First-principles data

Formula; Space group; Case; Functional; Result
ZnMg2BaSe4; Cmcm, no. 63; -; r2SCAN+rVV10; "mean Ba Bader volume 26.3 Å3; mean Mg Bader volume 6.5 Å3; mean Zn Bader volume 12.9 Å3; mean Se Bader volume 35.1 Å3"
MnZr8; I4/mmm, no. 139; -; r2SCAN; local magnetic moment on Mn 4.16 μB
AlPdIrTi; F-43m, no. 216; -; r2SCAN; "ε″ (interband, 0.5 eV) 58; ε″ (interband, 0.75 eV) 52; ε″ (interband, 1 eV) 21; ε″ (interband, 1.25 eV) 14; ε″ (interband, 1.5 eV) 15; ε″ (interband, 2 eV) 11"
C15 LuRh2; Fd-3m; -; r2SCAN; "plasma frequency 3.85 eV; rms Fermi velocity ⟨v_F²⟩^(1/2) 4.42 ×10⁵ m/s; ρλ 15.3 ×10⁻¹⁶ Ω m²"
Ga8CoZr2; P4/mmm, no. 123; -; r2SCAN; bulk modulus B 112 GPa
Au4CuCa2Si3; P-4m2, no. 115; -; r2SCAN; "lightness (L*) 77; CIE 1976 a* coordinate 3; CIE 1976 b* coordinate -2; C*ab 4"
TcNa2F7; C2/c, no. 15; -; r2SCAN; "E above hull 0.0 meV/atom; E_coh 4.09 eV/atom; theoretical density 3.57 g/cm³"
K5AmTaP4; Cc; -; r2SCAN+rVV10; μ_0M_s 0.25 T
LiCrW2O8; C2/c; -; r2SCAN+U; average on-site plus induced spin moment μs per Cr 3 μB
Cr2GeVS6; R3, no. 146; -; r2SCAN shifted to the HSE06 gap; "refractive index extrapolated to infinite wavelength 3.65; ion-clamped dielectric constant 13.3; refractive index at a wavelength of 589 nm 2.93; long-wavelength birefringence 0.209; birefringence value (Δn) at λ = 589 nm 0.458; direct absorption onset at α = 1 μm⁻¹ 1.13 eV"
Zn2Ni15Zr2; R-3m, no. 166; -; r2SCAN with spin–orbit coupling; "MAE/V 0.19 MJ/m³; MCA energy 0.018 meV per magnetic atom; μ₀H_a 1.9 T; magnetic hardness parameter κ 1.98; theoretical maximum energy product 12 kJ/m³; spin-only saturation magnetization μ₀M_s 0.25 T"
Pd6Ba2GeAs; R-3m, no. 166; -; r2SCAN; "dNN(Pd–As) 2.45 Å; dNN(Pd–Ge) 2.48 Å; dNN(Ba–Pd) 3.28 Å"
AgMn(SeO4)2; P-1; -; r2SCAN; "dNN(Se–O) 1.62 Å; dNN(Mn–O) 1.92 Å; dNN(Ag–O) 2.73 Å"
V2TiAg2Te6; C2/m, no. 12; -; r2SCAN+rVV10; "mean Ag Bader volume 20.5 Å3; mean Ti Bader volume 11.2 Å3; mean V Bader volume 12.2 Å3; mean Te Bader volume 34.2 Å3"
Cu3K2P4O12F4; P2_1/c, no. 14; -; r2SCAN+U; net spin moment 0.04 μ_B/atom
KDyMo2O8; Pbcn; -; r2SCAN; "conduction-band effective mass along c 2.5 mₑ; effective electron mass in the a direction 3.2 mₑ; electron effective mass along [010] 16 mₑ"
RuCo2Sc3; P4/mmm, no. 123; -; r2SCAN; "absorption cross section per unit volume of a small sphere in water from 400 to 700 nm 13 μm²/μm³; absorption cross section per unit volume of a small sphere in water from 700 to 1350 nm 6.1 μm²/μm³"
Ni8Hf3Mg; R3m, no. 160; -; r2SCAN; "Fermi-level DOS including spin-orbit effects 0.54 per eV per atom; E_coh with spin-orbit coupling 5.12 eV/atom"
AgCs3F5; P4/mbm, no. 127; -; r2SCAN; local magnetic moment on Ag 0.53 μB
BaNi4Si4; I4/m; -; r2SCAN; "shear modulus G 37.8 GPa; Young's modulus (Y) 102 GPa; ν 0.35; theoretical density 5.88 g/cm³; hydrostatic bulk modulus 113 GPa; universal anisotropy 2.5"
SnSb4Te7; P2_1/m, no. 11; 119Sn Mössbauer parameters; r2SCAN+rVV10; "chemical isomer shift of tin relative to SnO2 or CaSnO3 3.33 mm/s; ΔEQ(Sn) 0.68 mm/s; electric field gradient Vzz at Sn -8.22 ×10²¹ V/m²; EFG asymmetry (Sn) 0.01"
CoHf6Si2; P-62m, no. 189; -; r2SCAN; N(EF) 0.84 per eV per atom
Sn2InY; P4/mmm, no. 123; -; r2SCAN; "free-carrier plasma energy without interband screening 7.07 eV; lowest bare plasma energy over all polarisations 6.93 eV; lowest bulk plasmon energy 13.27 eV; −Re(ε)/Im(ε) at a wavelength of 633 nm 0.76; percentage of solar radiation absorbed by an opaque slab 25 %; T_vis of a 10 nm film 19 %"
Cs4B9S9; P-1, no. 2; -; r2SCAN; "average Cs Bader charge 0.84 e; average B Bader charge 0.89 e; average S Bader charge -1.26 e"